PBE predicts that CeOs₄B₄ (P4₂/nmc, no. 137) has a density of 14.36 g/cm³, an energy above competing phases of 96 meV/atom, a cohesive energy of 7.32 eV/atom and a states at Fermi level of 0.30 per eV per atom.
r2SCAN gives VNi₅Be₂ (P4/mmm, no. 123) a volume of 10 Å³/atom.
HSEsol predicts that LiInSe₂ (P-3m1, no. 164) has a calculated band gap of 1.9 eV. Experimentally, LiInSe2 (orthorhombic, Pna21) has a band gap of 2.86 eV (direct).
r2SCAN gives 1:2 ordered perovskite Ba₃CaNb₂O₉ a magnetic moment of 0.0 μB/atom.
r²SCAN+U gives Cs₂CoO₃ (Cmcm, no. 63) a formation energy of -1.4 eV/atom.
PBEsol+DMFT at 600 K gives CoB₂O₄ (C2/c, no. 15) (kelvin: 600) a mean lasting moment of the Co atoms by DMFT of 2.9 μB.
HSE06 predicts that Cs₄Pb₂Sn₃ (P2₁, no. 4) has a calculated least direct gap of 1.28 eV.
r²SCAN+U predicts that RbFeSiO4 (Pna21) has a magnetic moment of 0.0 μB/atom.